First-principles data

He<sub>i</sub> diffusion in cobalt (No. 225) (FM, at the highest saddle point for 3D diffusion, He coordinated by 6 Co) was studied in RPBE, where its shortest He-Co interatomic distance equals 1.77 Å, its distance between the He atom and the closest Co site of the perfect lattice equals 1.52 Å and its jump length of He equals 1.31 Å.